With HSE06 ΔSCF on r2SCAN+rVV10 geometries, we obtain for a Si atom (in C3H8Si; bonded to 3 C, and to O of the surface) of the adsorbed product of the step O-SiMe3* + H → O-SiMe2(CH2)* + H2 (earlier: SiMe3(NMe2) binds at O-H and loses NMe2 as HNMe2) on hydroxylated α-cristobalite SiO2(101) (single silanols, 4.9 OH/nm²) (adsorbed at an areal density of 0.61/nm²) (remark: not checked against measurements; the product may have lower forms) a Si 2p3/2 XPS chemical shift vs. Si bonded to N and 3 C in gas-phase DMATMS of 0.83 eV.
Calculations on F_i–H_i in monoclinic zirconium(IV) oxide [P2_1/c, #14] (charge +1, spin 1/2, about C1 symmetry, nucleus: H with 1 O at 0.97 Å and 1 Zr at 2.42 Å, part of the defect, 4.41 Å from the atom with the most spin) with HSE yield a weakest principal component of the ¹H hyperfine interaction of -0.66 MHz, a ¹H principal hyperfine coupling constant (intermediate in magnitude) of -0.82 MHz and a largest-magnitude eigenvalue of A(¹H) of 1.73 MHz.
With r²SCAN, we obtain for O_i in pentatitanium trisilicide [P6_3/mcm, #193] (most favorable position, O 6-fold coordinated by Ti, with respect to O in gaseous O2) (remark: not checked against measurements) an energy of solution ΔE_sol (ZPE not included) of -5.71 eV and an E_sol (with ZPE) of -5.69 eV.
Calculations on the gas-phase ion-pair formation e⁻ + BCl(OtBu) → B(OtBu)⁺ (as loosely held pieces) + Cl⁻ + e⁻ with r2SCAN-D4//ωB97X-D3(BJ) (remark: not checked against measurements) yield a thermodynamic threshold (T = 0 K) of 7.73 eV.
Calculations on the splitting of adsorbed Ta(NH2)Br2 into adsorbed Ta(NH)Br2 and one hydrogen adatom on the nitrogen-terminated (10-11) plane of epsilon-phase TaN with harmonic transition-state theory on RPBE//rev-vdW-DF2 yield a decadic logarithm of the forward rate coefficient in s⁻¹ at 200 °C of 2.0, a decadic logarithm of the forward rate coefficient in s⁻¹ at 300 °C of 3.9, a decadic logarithm of the forward rate coefficient in s⁻¹ at 400 °C of 5.2 and a log10 of the site-normalized backward rate constant in s⁻¹ at unit coverages, 300 °C of -9.0.
Calculations on the O-site F dopant in a-InGaZnO4 (3 K/ps quench) (Ga–O bond distances of 1.89, 1.89 and 1.92 Å at this oxygen site before the defect is introduced) with r²SCAN (remark: a learned potential made the glass; not checked against measurements; one site in one model; includes a lasting rearrangement of the glass) yield an incorporation energy of ½F2 into the O vacancy (initial charge 0, final charge +1, Fermi energy at the CBM, negative if exothermic) of -5.02 eV and an incorporation energy of ½F2 into the O vacancy (initial charge +2, final charge +1, Fermi energy at the CBM, negative if exothermic) of -3.10 eV.
With r2SCAN ΔSCF on r2SCAN+rVV10 geometries, we obtain for an O atom (bonded to C, and to Hf of the surface; one of 2 alike) of intact adsorbed tricarbonyl(2,3-dimethylbutadiene)ruthenium on monoclinic HfO2(-111) hydroxylated to 2.3 bridged and 2.3 terminal OH groups/nm² (adsorbed at an areal density of 0.76/nm²) (remark: not checked against measurements) a core-level O 1s binding-energy shift (relative to O bonded to C in gaseous Ru(dmbd)(CO)3) of 0.02 eV, an initial-state part of the O 1s shift (relative to O bonded to C in gaseous Ru(dmbd)(CO)3) of 1.07 eV and a final-state (screening) part of the O 1s shift (relative to O bonded to C in gaseous Ru(dmbd)(CO)3) of -1.05 eV.
Calculations on N_O–N_O in anatase (titanium(IV) oxide) (lowest-energy configuration for each charge state) with HSE (remark: the pair may not be bound; its two charges lie on unlike sites or axes; not checked against measurements) yield an E(2+/2-) - E_VBM of 2.99 eV, a pressure derivative of the (+2/-2) level position above the valence-band maximum of -13 meV/GPa and a pressure coefficient of E_C − ε(+2/-2) of 12 meV/GPa.
Calculations on dissociative electron attachment to gas-phase HfH3(SH) forming SH⁻ and HfH3 with CCSD(T)//ωB97X-D3(BJ) (remark: not checked against measurements) yield a thermodynamic threshold (T = 0 K) of 2.09 eV.
With ωB97X-D3(BJ), we obtain for the transition state of the gas-phase ligand exchange Pt(MeCp)(CH3)3 + SiH3N(CH3)2 → Pt(N(CH3)2)(MeCp)(CH3)2 + SiH3CH3 (via the spin-singlet route) a length of the breaking Pt–C bond of 2.25 angstrom, a Mayer bond index of the breaking Pt···C bond of 0.43, a length of the breaking Si–N bond of 1.94 angstrom, a Mayer bond index of the breaking Si···N bond of 0.64, a r_Pt–N (forming bond) of 2.13 angstrom and a Mayer bond order of the forming Pt-N bond of 0.37.
With r2SCAN+rVV10//rev-vdW-DF2, we obtain for N(CH3)2(a) → CH3NCH2(a) + H(a) on Al3Sc(111)-Al/Sc (remark: not checked against measurements) a ΔE_rxn (species adsorbed separately) of -0.55 eV.
With ωB97M-V//r2SCAN+rVV10, we obtain for a full inhibitor layer of acetic acid (bound by AcOH + OH* → C2H3O2* + H2O) on amorphous WO3, OH coverage 4.1 nm⁻² (native WOx model) (3.4 molecules per nm² in a 1.46 nm² surface cell) (remark: r2SCAN+rVV10 missed its lab check on layers' densities and losses; another form might fill its gaps; one patch of a glass that a learned potential made) a mean ΔE_r per molecule of 0.06 eV and a re-adsorption reaction energy of the least strongly bound molecule of 0.24 eV.
With RPBE on r2SCAN geometries, we obtain for Li on Rh's site at the top of the slip by 1/6[11-2] on (111) in elemental rhodium [Fm-3m, #225] (remark: not checked against measurements) an E_seg at the site nearest the fault plane, negative for binding of -0.110 eV.
Calculations on Y3Os8B6 [Fmmm] (r2SCAN structure, axes a < b < c) with PBEsol + Boltzmann transport with a constant mean free path (remark: not checked against measurements) yield a Δρ_⊥/ρ_0 (orbital, averaged over three axes, Bλ = 100 T·nm) of 4.0 %, a Δρ_⊥/ρ_0 (orbital, averaged over three axes, Bλ = 1000 T·nm) of 86 %, a longitudinal orbital MR ratio [ρ(B) − ρ(0)]/ρ(0) at Bℓ = 100 T nm, three-axis mean of 1.9 % and a longitudinal orbital MR ratio [ρ(B) − ρ(0)]/ρ(0) at Bℓ = 1000 T nm, three-axis mean of 29 %.
With detailed balance with unit sticking on rev-vdW-DF2, we obtain for CH3CHCH2 adsorbed on Si-terminated hexagonal MoSi2(10-11) (remark: this method missed its lab check on binding energies) a log10 of the thermal desorption rate constant k_des in s⁻¹ at 200 °C of 3.7, a log10 of the thermal desorption rate constant k_des in s⁻¹ at 300 °C of 6.1 and a log10 of the thermal desorption rate constant k_des in s⁻¹ at 400 °C of 7.8.
With r2SCAN + T-matrix and Boltzmann transport, we obtain for the vanadium interstitial in elemental silicon (charge state +2, 3 unpaired electrons, free-carrier scattering neglected) (remark: this method missed its lab check on dopants that give free carriers; leaves out scattering by the defect's spin or reorientation) a κ_ph (T = 300 K, n_def = 1 × 10¹⁷ cm⁻³) of 165 W/m·K, a κ_ph (T = 300 K, n_def = 1 × 10¹⁸ cm⁻³) of 163 W/m·K, a k_L (300 K, defect conc. 1e19 cm⁻³) of 150 W/m·K, a lattice contribution to the thermal conductivity at 300 K with 1 × 10²⁰ defects per cm³ of 97.4 W/m·K and a k_L (300 K, defect conc. 1e21 cm⁻³) of 39.0 W/m·K.
With ωB97M-V/SMD//B3LYP-D4 with no outer waters, we obtain for the triply charged cation [La(H2O)9]³⁺ in water (tricapped trigonal prismatic, singlet) an IAO-derived charge on the lanthanum atom of 1.75 e, a ⟨q_IAO⟩ of the H₂O ligands of 0.14 e and a net atomic charge of the most positive H from IAO population analysis of 0.426 e.
Calculations on the reaction NH2* + O* → NH* + OH* on Si-terminated C54-TiSi2(111) with rev-vdW-DF2 (remark: the surface itself rearranges) yield a d(N–H) at the transition state for the bond being cleaved of 1.31 angstrom, a H-O bond length in the transition state (forming bond) of 1.23 angstrom, an absolute value of the transition-state imaginary frequency, frozen slab of 1102 1/cm, a net adsorbate charge at the transition state from Bader analysis of -2.19 e and a ΔZPE‡ (forward) of -0.15 eV.
Calculations on a surface Ga atom (bonded to 3 N, and to Cl of the adsorbate; level with the adsorbate-free surface's top heavy atom) beside reacted SiH2Cl2 (split into ClH2Si (on Ga and N) and Cl (on Ga)) on bare GaN(10-10) (coverage 1.01 per nm²) with r2SCAN ΔSCF on r2SCAN+rVV10 geometries (remark: its lab check passed, but had no case like this; other products may be lower) yield a Ga 2p3/2 binding energy shift relative to the substrate peak of 0.91 eV, an initial-state term of ΔE_B(Ga 2p3/2) relative to the substrate line of 0.69 eV and a ΔBE_final(Ga 2p3/2) vs. substrate peak of 0.22 eV.
With transition-state theory on r2SCAN+rVV10, we obtain for the reaction [C5H7O2]* + Hf(NMe2)4 → NMe2* + [C5H7O2]Hf(NMe2)3* (Hf(NMe2)4 = tetrakis(dimethylamido)hafnium) at a full inhibitor layer of acetylacetone (enol) (bound by Hacac → C5H7O2* + ½ H2; 2.7 per nm²) on Cu (111), bare (at a gas pressure of 10 Pa, in a 1.48 nm² simulation cell) (remark: not checked against measurements; a product has no bond to the surface, and might desorb; an unconfirmed saddle; includes a rearrangement of the surface; the product can fall back, so it assumes a further step that takes 1 s; with estimated vibrations) a log10 of the site-normalised net rate (s⁻¹) at 150 °C, parallel reactions not considered of -0.8, a log10 of the site-normalised net rate (s⁻¹) at 250 °C, parallel reactions not considered of -2.8 and a log10 of the site-normalised net rate (s⁻¹) at 350 °C, parallel reactions not considered of -5.3.
Calculations on the reaction O-H* + Mo(MeCp)(CO)2(NO) → O-Mo(CO)2(NO)* + MeCpH (Mo(MeCp)(CO)2(NO) = dicarbonyl(methylcyclopentadienyl)(nitrosyl)molybdenum) at a full inhibitor layer of acetylacetone (enol) (bound by Hacac + OH* → C5H7O2* + H2O; 3.6 per nm²), less one molecule per cell, on amorphous Al2O3 with 7.2×10¹⁴ OH/cm² (at a gas pressure of 10 Pa, in a 1.11 nm² simulation cell) with transition-state theory on optB88-vdW//r2SCAN+rVV10 (remark: not checked against measurements; one patch of a glass that a learned potential made; the slab has a lower form; with estimated vibrations) yield a log10 of the site-normalised net rate (s⁻¹) at 150 °C, parallel reactions not considered of -13.3, a log10 of the site-normalised net rate (s⁻¹) at 250 °C, parallel reactions not considered of -11.2 and a log10 of the site-normalised net rate (s⁻¹) at 350 °C, parallel reactions not considered of -9.8.
With r2SCAN + a wind-force scattering model, we obtain for the jump of one solute Al atom into a neighboring Ru vacancy in Ru [P63/mmc] (2.64 Å jump with fractional vector 0.33, 0.67, 0.5) (remark: this method missed its lab check; its sign is often wrong in transition metals) an electromigration wind-force coefficient K, Z*_wind × ρ, with j parallel to the jump vector (negative = force in the direction of electron flow) of 70 μΩ-cm, a wind effective valence multiplied by resistivity, K, for current flow parallel to c (negative sign for a wind force along the electron flow) of 80 μΩ-cm and an electron-wind coefficient K, wind effective charge times resistivity, for current perpendicular to c (negative for a force along the electron flow) of 51 μΩ-cm.
With r2SCAN+rVV10, we obtain for the reaction Si-N + HCl → Si-Cl + H-N of one molecule with one Si-N bond in vitreous Si3N4 (one scissile bond of 1.77 Å selected for a low-lying transition state, with 4 N around the target Si and 3 Si around the leaving N, whose other bonds are at 108° and 123° to it) (remark: this method missed its lab check on reaction energies; a learned potential made the glass; the molecule splits at another bond first; the attacked bond doesn't fully break) an E(product) − E(empty glass) − E(free molecule) of 1.39 eV.
Calculations on the gas-phase silylation Ir(acac)(CO)2 + SiH4 → Ir(SiH3)(CO)2 + Hacac (Hacac: acetylacetone (enol), acac: acetylacetonate) with ωB97M-V//ωB97X-D3(BJ) yield a quantum tunnelling correction factor at 100 °C from the Eckart model for the highest transition state of 1, a quantum tunnelling correction factor at 200 °C from the Eckart model for the highest transition state of 1, a quantum tunnelling correction factor at 300 °C from the Eckart model for the highest transition state of 1 and a quantum tunnelling correction factor at 400 °C from the Eckart model for the highest transition state of 1.
Calculations on the fcc Cu(111) / 4 atomic planes of bcc Ta(110) / fcc Cu(111) junction (listed from the bottom up, matched at 14:10:14 surface cells, strained by up to 2.1%, each crystal's close-packed rows turned from the last one's by 9° then 9°, the two leads twinned) with r²SCAN (remark: an idealized interface) yield a Cu–Ta interlayer distance (Cu underneath) of 2.32 angstrom and a minimum Cu–Ta separation between Ta and the underlying Cu of 2.52 angstrom.
Calculations on the gas-phase reaction Al(OMe)3 → Al(OMe)2 + OMe with a collision-limit estimate on CCSD(T)//PBE0-D3(BJ) (remark: not checked against measurements) yield a maximum possible log10 k∞ at 200 °C, k∞ in s⁻¹ of -33.7, a maximum possible log10 k∞ at 300 °C, k∞ in s⁻¹ of -24.4 and a maximum possible log10 k∞ at 400 °C, k∞ in s⁻¹ of -17.9.
Calculations on an N atom (bonded to H and 2 C, and to Si of the surface) of intact adsorbed HNEt2 on bare CoSi2(111), ending in a Si-Co-Si trilayer (coverage 0.91 per nm²) with PBEsol ΔSCF on r2SCAN+rVV10 geometries (remark: not checked against measurements) yield a core-level N 1s binding-energy shift (relative to N bonded to H and 2 C in gaseous HNEt2, after adding the adsorbate-free surface's work function) of 1.21 eV.
With r²SCAN, we obtain for MgO [Fm-3m] (in shear on (111) along [1-10], other stresses relaxed) a strain normal to the shear plane at 1.4% shear strain of 0.0 %, a strain normal to the shear plane at 3.5% shear strain of 0.1 %, a strain normal to the shear plane at 7% shear strain of 0.4 %, a strain normal to the shear plane at 10.5% shear strain of 0.9 % and a strain normal to the shear plane at 14% shear strain of 1.6 %.
Calculations on H atom transfer from adsorbed CH3NH2 to the Si-terminated NbSi2(10-12) surface, leaving CH3NH* with harmonic transition-state theory on optB88-vdW//rev-vdW-DF2 (remark: the same calculation in rev-vdW-DF2 missed its lab check on barriers) yield a log10 of the site-normalized backward rate constant in s⁻¹ at unit coverages, 300 °C of -1.9 and a log10 of the reaction probability per gas-surface collision at 300 °C of -2.2.
With PBEsol (partly with r2SCAN force constants) + T-matrix and Boltzmann transport, we obtain for Cr_In in bixbyite diindium trioxide (C2-symmetric In site, charge +1, 2 unpaired electrons, no free-carrier scattering, 1e20 defects/cm³) (remark: the same calculation in r2SCAN missed its lab check on dopants that give free carriers; the defect's scattering is probably a little low; leaves out scattering by the defect's spin or reorientation) a mean phonon scattering rate at 0.5 THz due solely to defect-induced IFC changes of 0.0098 ns⁻¹, a mean phonon scattering rate at 1 THz due solely to defect-induced IFC changes of 0.19 ns⁻¹, a mean phonon scattering rate at 1.5 THz due solely to defect-induced IFC changes of 1.1 ns⁻¹, a mean phonon scattering rate at 2 THz due solely to defect-induced IFC changes of 4.6 ns⁻¹, a mean phonon scattering rate at 3 THz due solely to defect-induced IFC changes of 33 ns⁻¹ and a mean phonon scattering rate at 4 THz due solely to defect-induced IFC changes of 43 ns⁻¹.
Calculations on F_i in iridium [Fm-3m, #225] (in 1 bar HF + 1 bar H2, provided no compound precipitates) with PBEsol on rescaled r2SCAN geometries (remark: not checked against measurements) yield a log₁₀ solubility of F (F/host atomic ratio) at 100 °C of -104.3, a log₁₀ solubility of F (F/host atomic ratio) at 400 °C of -60.0 and a log₁₀ solubility of F (F/host atomic ratio) at 800 °C of -39.3.
Calculations on an interstitial O2 molecule in amorphous In-Zn oxide (In:Zn = 1:3) (at a site beside a void where it rests at charge -1 as a superoxide ion, with O bonded to Zn at 2.15 Å, Zn at 2.31 Å, and O bonded to Zn at 2.06 Å, Zn at 2.21 Å) with HSE06 (relaxed in HSE06) (remark: a learned potential made the glass; not checked against measurements, and a related check on crystals missed; one site in one model) yield an E_CBM - E(-/2-) of 0.30 eV.